{"formula": "(100) BeHgS3Zn surface", "sg": "Imm2, No. 44", "case": "film thickness 7.4 Å", "xc": "OFR2", "remark": "doubtful: it includes the strain energy of another functional's geometry", "specific surface energy [J m⁻²]": 0.42}